Calculated properties

Rh deposition on a Rh(111) substrate by thermal ALD with sequential CpRh(η2-C2H4)2 and CH3CH2OH exposures, doses: 10 Pa for 2 s then 100 Pa for 10 s, with 5 s purges by a mean-field microkinetic model on rev-vdW-DF2 (worse than guessing on published processes) (remark: this model missed its lab check; the model has no sink for the precursor's carbon, so any that stays limits growth; no growth of Rh, with solid C favoured; that may be false, as this functional puts deposition too far uphill) -> net Rh growth per cycle (100 °C) 0.00 atoms/nm², net Rh growth per cycle (200 °C) 0.00 atoms/nm², net Rh growth per cycle (300 °C) 0.00 atoms/nm², net Rh growth per cycle (400 °C) 0.00 atoms/nm²